According to r2SCAN+rVV10, MoO₂Cl₂ on clean tetragonal SrTiO₃(001) with an outermost SrO layer (adsorbed as the whole molecule, 0.83 per square nanometre) (remark: the real surface's reconstruction is left out) has a shortest bond from adsorbate Cl to surface Sr of 2.98 angstrom, a shortest bond from adsorbate O to surface Sr of 2.57 angstrom, a shortest bond from adsorbate Mo to surface O of 1.78 angstrom, a largest Δr(Mo–Cl) upon adsorption of 0.248 angstrom and a largest Δr(Mo–O) upon adsorption of 0.054 angstrom.